First-principles data

DFT-PBEsol run on beta-PbO2 [P42/mnm], +2.4% biaxial strain in the (100) plane finished: energy relative to the unstrained cell = 6.687 meV/atom, mean in-plane stress, positive in tension = 3.326 GPa
DFT (r2SCAN) run on Na1 O9 Rb2 Ta3 [P-3m1, No. 164] finished: volume = 13 Å³ per atom
rigid-ion Morse (force field) run on beta-Al2TiO5 [Cmcm] (remark: doubtful: it relaxed to a cell whose proportions differ from the given one's by over 8%) finished: volume = 10 Å³ per atom
r2SCAN+D3(BJ) run on Au2 K1 Na1 Se2 [Amm2, No. 38] (remark: without LO-TO splitting) finished: highest zone-center phonon frequency = 236 cm⁻¹
DFT (r2SCAN) run on Ba1 O2 Sr1 [Pmma, No. 51] finished: volume = 19 Å³ per atom
hybrid DFT (HSE06) run on Co2 Ga3 [P-3m1, No. 164] finished: density of states within about 0.2 eV of the Fermi level = 0.599 states/eV per atom, shear modulus (Hill average) = 70.60 GPa, Young's modulus (Hill average) = 184.4 GPa, elastic constant C11 = 259.8 GPa, elastic constant C12 = 118.9 GPa, elastic constant C13 = 84.63 GPa
MS2 run on Si3 Sn1 [P3m1, No. 156], -3% uniaxial strain along [0001] finished: energy relative to the unstrained cell = 12.16 meV/atom, uniaxial stress, positive in tension = -5.578 GPa
MN12-SX run on O4 Ru1 [I-42m, No. 121] finished: calculated smallest direct gap = 4.244 eV